First-principles data

We ran r²SCAN on r²SCAN+rVV10 geometries on a surface Mo atom (bonded to 10 Mo, and to Ta and Cl of the adsorbate; level with the adsorbate-free surface's top heavy atom; one of 2 alike) beside the adsorbed product of the step TaCl5 → TaCl4* + Cl* on bare Mo(110) (coverage 0.89 per nm²) (remark: the product may have lower forms) and found that its ground-state q_Bader(Mo) is 0.08 e and its atoms-in-molecules (AIM) charge on Mo with the core vacancy present and its charge counted is -0.39 e.